formula & symmetry & theory & remark & density of states within about 0.4 eV of the Fermi level [states/eV per atom] & spin polarisation near the Fermi level [%] & highest zone-centre vibration of the computed cell [cm⁻¹] & largest spin moment on one atom [μB] \\
\hline
AgNi$_{3}$ & C2/m, #12 & PBEsol & doubtful: it relaxed to a cell whose proportions differ from the given one's by over 8% & 1.327 & -62.37 & 287.8 & 0.697 \\